Calculated properties

We ran r2SCAN on a hafnium-site vacancy adjacent to a fluorine atom occupying an oxygen lattice site in HfSiO4 (I4_1/amd, tetragonal) (charge -1, C1 symmetry, local vibrational mode: the 2nd highest of 3 found about its light atoms, mainly a stretch of Si-O, in a phonon gap) (remark: its lab check passed, but had no case like this) and found that its harmonic vibrational frequency is 770 1/cm, its ¹⁸O-labelled mode wavenumber in the harmonic approximation (label replacing the ¹⁶O of the defect) is 744 1/cm and its ω_harm (²⁸Si → ³⁰Si at one Si 1.71 Å from defect O) is 763 1/cm. When the reaction Al(N(CH3)2)2(Me-amd)* → Al(N(CH3)2)2* + Me-amd* on Al/Cu-terminated η2-CuAl(001) (axes b < c < a) (Me-amd: N,N'-dimethylacetamidinate) is calculated with harmonic transition-state theory on rev-vdW-DF2 (remark: this method missed its lab check on barriers; the barrier may be too low, as DFT didn't follow the whole path), the 200 °C forward rate constant, log10(k/s⁻¹) is 5.4, the 300 °C forward rate constant, log10(k/s⁻¹) is 7.0, the 400 °C forward rate constant, log10(k/s⁻¹) is 8.1, the log10 of the reverse reaction rate per site in s⁻¹ at unit coverages and 300 °C is 0.9 and the log10 of the reactive sticking coefficient at 300 °C is 0.0. We ran r2SCAN+rVV10 on the band of the scissor of CH2 bonded to C and Ru (mixed with the antisymmetric deformation of CH3 bonded to C; 2 modes per cell) at the reacting site after the step Ru(dmbd)(CO)3 → Ru(dmbd)(CO)2* + CO (dmbd = 2,3-dimethylbutadiene) on β-Si3N4(0001) with surface densities of 6.0 nm⁻² for NH2 and 6.0 nm⁻² for NH (slab model with a cell area of 1.5 nm²) (remark: the product may have lower forms) and found that its relative contribution of the named vibration to the band is 62 %. When the recoil ejection of HfCl from the surface of a-HfO2 carrying 6.7 OH nm⁻², 1.7 nm⁻² of which were then replaced by Cl (HfCl (bridging ligands included) given a 13.71 eV kick normal to and out of the surface, 6 Hf-O and 1 Cl-Hf bonds to the surface, Hf lying 3.57 Å below the top atom, 1.19 nm² lateral cell, 0 K, one MD run) is calculated with r2SCAN molecular dynamics (remark: may be off, as the trajectory didn't conserve energy well; a learned potential made the glass), the emission angle θ with respect to the surface normal as the HfCl(OH)3 comes clear is 23 degrees, the parallel kinetic energy E∥ of HfCl(OH)3 on clearing the surface is 0.20 eV, the internal kinetic energy E_kin,int of HfCl(OH)3 on clearing the surface is 1.33 eV, the slab kinetic energy at the moment of HfCl(OH)3 escape is 1.62 eV and the maximum substrate atom displacement at the moment of HfCl(OH)3 escape is 3.72 angstrom. When CH3OH* decomposition to CH3O* and H* on the (211) face of rhodium carrying 1.7 acetylacetonate groups per square nanometer (1.78 nm² cell, acac: acetylacetonate) is calculated with harmonic transition-state theory on rev-vdW-DF2 (remark: this method missed its lab check on clean surfaces' barriers; the barrier may be too high, as the path starts above the reactants' lowest state; any barrier to entering the layer is left out), the log10(reaction probability per collision from the gas) at 300 °C, site blocking by the layer ignored is -0.4. When MoO2Br2* → MoOBr2* + O* on the Si-terminated Mo5Si3(110) surface is calculated with harmonic transition-state theory on r2SCAN+rVV10//rev-vdW-DF2 (remark: the same calculation in rev-vdW-DF2 missed its lab check on barriers; it probably has a faster way to split), the 200 °C forward rate constant, log10(k/s⁻¹) is 8.5, the 300 °C forward rate constant, log10(k/s⁻¹) is 9.3, the 400 °C forward rate constant, log10(k/s⁻¹) is 9.9, the log10 of the reverse reaction rate per site in s⁻¹ at unit coverages and 300 °C is -0.4 and the log10 of the reactive sticking coefficient at 300 °C is 0.0. When Ta on Mg's site in MgZn7Se8 (F-43m) (an ordered alloy) is calculated with r2SCAN with HSE06 band edges (remark: spin-orbit coupling matters here, and is left out; less sure for a partly filled d or f shell; the host's gap may be too narrow), the (+2/+1) double donor level above the valence band is 1.00 eV and the (+2/+1) double donor level below the conduction band is 1.50 eV. We ran ωB97X-D3(BJ) on the gas-phase protolysis Ni(CH2CHCH2)Cp + CH3SH → Ni(CH2CHCH2)(CH3S) + CpH and found that its molar reaction entropy ΔrS at T = 298 K and p = 1 bar is 5.2 J/(mol K) and its vibrational zero-point term in ΔrH is 4.3 kJ/mol. When a (001) superlattice of perovskite SrTiO3 and CaTiO3 (3 and 1 cation planes in turn, stress-free) is calculated with PBEsol (remark: not checked against measurements), the formation energy relative to 0.75 perovskite SrTiO3 + 0.25 perovskite CaTiO3 is 31.1 meV per formula unit. When an O atom (neighbours Ga at 1.94 Å (which has 5 O), Ga at 1.98 Å (5 O), Zn at 1.99 Å (4 O), Zn at 2.48 Å (4 O); 2.53 Å from the defect) at an O vacancy (charge 0; the missing O was bonded to 1 In and 2 Zn; nearest metals Zn at 1.6 Å, In at 1.6 Å, Zn at 1.9 Å, Ga at 3.4 Å and Ga at 3.6 Å) in amorphous In-Ga-Zn oxide (In:Ga:Zn = 1:2:1) is calculated with r2SCAN ΔSCF (remark: not checked against measurements; a learned potential made the glass), the O 1s core-level shift (CLS) from the mean O binding energy in the pristine film is -0.25 eV. When an O atom (bonded to 2 Ga and 1 Zn; 3.70 Å from the defect) at an O vacancy holding one H (charge +1; as H on metal; the missing O was bonded to 3 Ga; nearest metals Ga at 1.8 Å, Ga at 2.3 Å, Ga at 3.1 Å, Zn at 3.1 Å and Ga at 3.5 Å) in gallium zinc oxide (amorphous, 5 Ga per 1 Zn) is calculated with r2SCAN (remark: such values missed their lab check; a learned potential made the glass), the ¹⁷O quadrupolar coupling constant C_Q is 6.45 MHz and the EFG asymmetry parameter η is 0.52. When the reaction Al(Cp)* → Al* + (Cp)* on Al/Ru-terminated RuAl(110) is calculated with r2SCAN+rVV10//rev-vdW-DF2 (remark: the same calculation in rev-vdW-DF2 missed its lab check; an adsorbate's ring lies on the surface, and has nearly left its metal; the slab's lower magnetic state isn't used), the activation energy from the adsorbed reactant is 0.32 eV. We ran LAK on r2SCAN geometries on Si-doped GaSb (F-43m, 6.25% of Sb sites substituted, 1.1×10²¹ cm⁻³) (ordered doping with neutral centers, lattice parameters constrained to undoped r2SCAN+rVV10 values, excluding spin-orbit coupling) (remark: not checked against measurements) and found that its EV(doped) − EV(undoped) with the host cores aligned is 0.084 eV, its retained spectral weight at the valence band maximum (VBM) is 99 %, its silicon character of the valence band edge is 2.6 %, its energy shift of the bottom of the conduction band on doping, with the cores of the host atoms lined up is 0.082 eV, its unfolded weight at the conduction band edge Ec is 99 % and its Si character of the CBM is 2.3 %. We ran r2SCAN-D4/SMD//B3LYP-D4 with no outer waters on the reaction [Ni(H2PO4)2(H2O)4] + H2PO4⁻ ⇌ [Ni(H2PO4)3(H2O)3]⁻ + H2O in aqueous solution (ligand, in any protonation state: phosphate) (remark: the same calculation in ωB97M-V/SMD missed its lab check; the method's mean absolute error on like measurements is 10.1 log units) and found that its log₁₀ K_bind (25 °C) is 3.8. We ran HSE06-D3(BJ)//r2SCAN+rVV10 on the reaction O-SiMe2Cl* + H2O → O-SiMe2(OH)* + HCl (co-reactant's ligand exchange; following O-H* + SiMe2Cl2 → O-SiMe2Cl* + HCl; the grafted Si is bonded to one O of the surface) on OH-terminated α-cristobalite SiO2(101) with 4.9 OH nm⁻² as single silanols (computational cell spanning 1.63 nm^2) and found that its calculated energy gap of the unreacted thin slab including surface states is 7.33 eV, its highest occupied level of the slab relative to the vacuum level before the reaction is -8.48 eV, its slab ε_LUMO referenced to the vacuum level (before reaction) is -1.14 eV, its calculated band gap Eg of the thin slab with surface states at the transition-state geometry is 6.07 eV, its calculated HOMO–LUMO gap of the thin slab after reaction (including surface states, any gaseous by-product removed) is 7.13 eV and its slab HOMO energy vs. vacuum after reaction (any gas-phase product removed) is -8.37 eV. When the gas-phase reaction Ta(OH)F4 + H2O → Ta(OH)2F3 + HF is calculated with transition-state theory with Eckart tunneling on ωB97M-V//ωB97X-D3(BJ) (remark: this method missed its lab check on rates), the base-10 logarithm of the high-pressure-limit probability of reaction per collision at 100 °C is -6.3, the base-10 logarithm of the high-pressure-limit probability of reaction per collision at 200 °C is -5.9, the base-10 logarithm of the high-pressure-limit probability of reaction per collision at 300 °C is -5.6 and the base-10 logarithm of the high-pressure-limit probability of reaction per collision at 400 °C is -5.3. When a manganese atom occupying a phosphorus lattice site in MoP (P-6m2, hexagonal) is calculated with PBEsol on r2SCAN geometries (remark: not checked against measurements), the Mn impurity formation energy, referenced to bulk Mn and bulk P is 3.50 eV. We ran LAK ΔSCF on r2SCAN geometries on an In atom (with a share of the trapped electrons; neighbours O at 2.06, 2.11 and 2.18 Å; nearest metal Ga at 2.63 Å; 1.62 Å from the defect) at an O vacancy (charge 0; the missing O was bonded to 1 In, 1 Ga and 2 Zn; nearest metals In at 1.6 Å, Ga at 1.9 Å, Zn at 2.1 Å, Zn at 2.1 Å and Zn at 3.5 Å) in In-Ga-Zn oxide (amorphous, 1:3:6 metal atomic ratio) (remark: not checked against measurements; a learned potential made the glass) and found that its In 3d core-level shift (CLS) from the mean In binding energy in the pristine film is 0.15 eV. We ran r2SCAN on an O atom (bonded to 3 In; 3.61 Å from the defect) at an O vacancy (charge +2; the missing O was bonded to 2 In and 1 Ga; nearest metals Ga at 1.3 Å, In at 2.4 Å, In at 2.5 Å, Zn at 2.9 Å and In at 3.3 Å) in In-Ga-Zn oxide (amorphous, 10:1:1 metal atomic ratio) (remark: not checked against measurements; a learned potential made the glass; includes a lasting rearrangement of the glass; without the cell's charged background, about 0.2 eV higher per unit of positive charge; with the core hole its sign may differ) and found that its ΔEB(O 1s, initial state) with respect to the pristine-film O average is -0.39 eV and its initial-state chemical shift of the O 1s XPS binding energy from the same atom's defect-free value is -0.18 eV. We ran binary-encounter-Bethe (BEB) theory on G0W0 levels//ωB97X-D3(BJ) on gaseous Mo(PF3) (name: (trifluorophosphine)molybdenum) (remark: not checked against measurements; a ground state's spin is unsure) and found that its electron-impact TICS at 8 eV is 0.353 Å², its electron-impact TICS at 10 eV is 1.57 Å², its electron-impact TICS at 12 eV is 2.70 Å², its electron-impact TICS at 15 eV is 4.21 Å², its electron-impact TICS at 20 eV is 6.65 Å² and its electron-impact TICS at 30 eV is 10.2 Å². We ran r2SCAN+rVV10 on perovskite CaTiO3 with 2 Bi for Ca and 2 Sc for Ti in 8 formula units (one quasi-random cell, stress-free, space group P1) (remark: not checked against measurements) and found that its oxygen character of the valence-band-edge states is 0.80, its bismuth character of the valence-band-edge states is 0.17, its CBM Ti fraction is 0.92 and its CBM O fraction is 0.06. We ran r2SCAN+rVV10//rev-vdW-DF2 on atomic hydrogen on the Si-terminated (011) surface of IrSi (lattice axes b < a < c), precovered with 4.4 PF3 per nm² (periodic surface cell of 1.57 square nanometres) (remark: the same calculation in rev-vdW-DF2 missed its lab check on clean surfaces) and found that its E_f [reference species: H2(g)] is -0.39 eV and its E_ads − E_ads(clean surface), positive if weaker is 0.14 eV. We ran DD-PBE0 on HSE06 geometries on a cobalt interstitial in zinc-blende GaAs (F-43m, cubic) (charge +1, spin 1, about Td symmetry, nucleus: As with 4 Ga at 2.41 to 2.46 Å, 4.98 Å from the atom with the most spin, mean of 4 alike) (remark: the isotropic part lacks core polarization) and found that its ⁷⁵As isotropic hfcc is -2.22 MHz and its axial component T of the As-75 hyperfine tensor (A∥ = a_iso + 2T) is 0.00 MHz. When a gallium-site vacancy in monoclinic Ga2O3 (charge +1, spin 1, on the Ga site with 4 O at a mean 1.84 Å, about C1 symmetry, nucleus: Ga with 6 O at 1.91 to 2.17 Å, 8.55 Å from the atom with the most spin) is calculated with HSE06 (remark: a lower, rearranged state exists; the state is in doubt; the isotropic part lacks core polarization), the A_iso(⁶⁹Ga) is -10.7 MHz and the Ga-69 dipolar hyperfine constant A_dip (A∥ = A_iso + 2A_dip) is 0.66 MHz.